Calculated properties

harmonic transition-state theory on r²SCAN+rVV10//rev-vdW-DF2 predicts that RuCl₄* + AlCl₃* → AlCl₄* + RuCl₃* on RuAl(100) (Al termination) (remark: the same calculation in rev-vdW-DF2 missed its lab check on barriers; a bond is so stretched that an adsorbate may be little more than its pieces; close to its periodic image, so may depend on the cell's size) has a lg(k_rev/s⁻¹) at 300 °C, site-normalised, unit coverages of 1.0.
r2SCAN meta-GGA predicts that an O atom (bonded to 1 In and 3 Zn; 3.54 Å from the defect) at an O vacancy holding one H (charge +1; as H on metal; the missing O was bonded to 2 In and 2 Zn; nearest metals In at 2.2 Å, Zn at 2.3 Å, Zn at 3.2 Å, In at 3.3 Å and Ga at 3.5 Å) in reduced-density amorphous InGaZnO₄ (ρ = 5.24 g cm⁻³) (remark: not checked against measurements; a learned potential made the glass; includes a lasting rearrangement of the glass; without the cell's charged background, about 0.2 eV higher per unit of positive charge; with the core hole its sign may differ) has an O 1s XPS binding energy shift (initial-state approximation) referenced to the mean of all O sites in the defect-free film of 0.27 eV and an O 1s binding energy shift without final-state effects, relative to the same atom in the absence of the defect of 0.31 eV.
r²SCAN+rVV10 predicts that SiH₂Cl₂ on O-precovered Mo(110) (half monolayer, threefold hollows, 2×1 periodicity) (non-dissociative adsorption, θ = 0.89 nm⁻²) (remark: not checked against measurements; at best metastable, as a reacted form is lower in r2SCAN+rVV10) has an adsorption energy E_ads (negative = exothermic) of -0.57 eV.
r2SCAN meta-GGA gives the (Nᵢ–Oᵢ) defect complex in Si (elemental silicon) (charge +1, Cs symmetry, local vibrational mode: the highest of 6) a harmonic ¹⁴N → ¹⁵N isotope shift for the defect N atom of -27.8 1/cm and a ν_harm(¹⁸O) − ν_harm(¹⁶O) for isotopic substitution of the defect O of -2.4 1/cm.
r²SCAN + Boltzmann transport gives 9R metallic lithium in R3̄m a ρ_ph along the a axis at 373 K of 12.1 uOhm cm, a phonon-limited electrical resistivity along c at 373 K of 11.4 uOhm cm and a ρ_ph,avg at 373 K (average over directions) of 11.8 uOhm cm.
HSE06 hybrid DFT predicts that Cr on Ga's site in wurtzite GaN in P63mc (in its lowest form at each charge) (remark: not checked against measurements) has a ΔE_f (q = +1, E_F = E_VBM) at a hydrostatic volume change ΔV/V_0 = -1.5% of -15 meV, a ΔE_f (q = +1, E_F = E_VBM) at a hydrostatic volume change ΔV/V_0 = +1.5% of 14 meV, a strain-induced shift in formation energy under -2% in-plane biaxial strain on (001), q = +1, E_F = E_VBM of 42 meV, a strain-induced shift in formation energy under +2% in-plane biaxial strain on (001), q = +1, E_F = E_VBM of 84 meV, an E_form(ε = -1%) − E_form(ε = 0), uniaxial σ ∥ [100], q = +1, E_F = E_V, lowest-energy orientation of 44 meV and an E_form(ε = +1%) − E_form(ε = 0), uniaxial σ ∥ [100], q = +1, E_F = E_V, lowest-energy orientation of 28 meV.
r²SCAN+rVV10 predicts that a surface Al atom (bonded to 2 F and 2 O; 1.0 Å below the surface's top heavy atom) of F-terminated amorphous Al₂O₃ (7.2 F nm⁻²) (remark: one small patch, and a learned potential made the glass; the surface is metastable, as it has a lower form) has a min. Al-F bond distance of 1.65 angstrom, a maximum Al–F bond length of 1.72 angstrom, a min. Al-O bond distance of 1.79 angstrom and a maximum Al–O bond length of 1.82 angstrom.
r²SCAN-D4//ωB97X-D3(BJ) gives the gas-phase dissociative electron attachment e⁻ + InHEt2 → InHEt + C2H5⁻ (remark: not checked against measurements) a thermodynamic threshold energy at 0 K of 2.60 eV.
B3LYP-D4/C-PCM predicts that the second intermediate in the aqueous cleavage of the Ti-N bond of Ti(OOH)(OH)2-NHTi(OH)3 (a cluster model of titanium nitride in peroxide) by HF2⁻ (3 further explicit waters, etchant at 1 mol/L, a path on which the metal first binds the new group; at this point: with the bond whole and a new group other than water on the metal) has a Ti–N(leaving group) distance of 2.239 angstrom.
B2GP-PLYP-D3(BJ)//ωB97X-D3(BJ) predicts that the gas-phase ion-pair formation e⁻ + SeCl(NCO) → SeCl⁺ + NCO⁻ + e⁻ (remark: not checked against measurements) has a thermodynamic threshold energy at 0 K of 8.22 eV.
RPBE-D3//r²SCAN+rVV10 predicts that thiophene adsorbed on α-cristobalite SiO2(101) with 2.4 OSiMe3 and 2.4 OH per nm² (coverage 0.61 per nm², intact) (remark: not checked against measurements; one of several forms of this termination) has an adsorption energy E_ads (negative = exothermic) of -0.47 eV.
r²SCAN+rVV10 predicts that the reaction Si-O + NH3 → Si-NH2 + H-O of one molecule with one Si-O bond in amorphous Al2SiO5 (at one 1.57 Å bond picked for a low transition state, with the attacked Si bonded to 4 O, and the leaving O to 1 Si and 1 Al at an angle of 147° to the bond) (remark: a learned potential made the glass; other bonds change too) has a zero-point shift in the energy of the molecular precursor state at the bond (free gas and empty glass as reference) of 0.16 eV.
GGA-PBEsol gives Er-substituted polar orthorhombic Hf₀.₅Zr₀.₅O₂ with Er on 12.5% of cation sites and 3.12% of the O sites vacant to compensate it (zero pressure, one Hf₁₄Zr₁₄Er₄O₆₂ SQS) a direction-averaged clamped-strain static permittivity of 25.7, a static dielectric constant along the long a axis at fixed strain of 21.6, a static dielectric constant along b at fixed strain of 25.8 and a κ along the polar axis c (static, fixed strain) of 29.6.
rev-vdW-DF2 gives the band of the in-plane vibration of H bonded to three Co (the 3rd highest in wavenumber of 4 such; one mode per cell) on Co(0001), with a full layer of H in fcc hollows (supercell cross-section 0.8 nm²) (remark: such values missed their lab check in r2SCAN+rVV10) a band position (harmonic approximation) of 993 1/cm.
r²SCAN+rVV10 gives a shorted capacitor of polar (Pca21) Hf0.5Zr0.5O2 (001) between Ti-ended TiN(111) electrodes (8 cation planes thick, ordered alloy, rock-salt TiN strained to fit the film, abrupt single-domain model, polarization counted from cubic fluorite, with 1 O removed for each outermost cation at its top interface, polarized toward the top interface) (remark: not checked against measurements) an out-of-plane lattice strain in the center of the film relative to bulk under the same in-plane strain of 0.2 % and a bulk-averaged out-of-plane polar cation–anion offset Δz_bulk of 0.29 angstrom.
r²SCAN+rVV10 predicts that a free-standing (101) slab of polar orthorhombic (Pca21) HfO₂ with 5 cation layers (bulk P ∥ c, clean slab) (remark: not checked against measurements; it may have no barrier to the lower form; only metastable) has an avg. bond length (cation layer no. 1 from the +P surface) of 1.999 angstrom, an avg. bond length (cation layer no. 2 from the +P surface) of 2.104 angstrom, an avg. bond length (cation layer no. 3 from the +P surface) of 2.121 angstrom, an avg. bond length (cation layer no. 4 from the +P surface) of 2.121 angstrom and an avg. bond length (cation layer no. 5 from the +P surface) of 2.061 angstrom.